Computed values

formula & space group & case & method & V/N [A^3/atom] \\
\hline
Hf₄InC₂Bi & P6̄m2 & - & rMS-RPBEl & 17.8 \\
Ti₂ZrSe₂Te₄ & P3m1 & ε_biax = -1.6% in the (0001) plane & r2SCAN+rVV10 & 27.2 \\
Ba2CoLiN & P4/mmm & - & DFT (PBEsol) & 23.2 \\
SrB₂PbO₆ & R3̄ & ε_biax = +3% in the (0001) plane & DFT (PBEsol) & 12.8 \\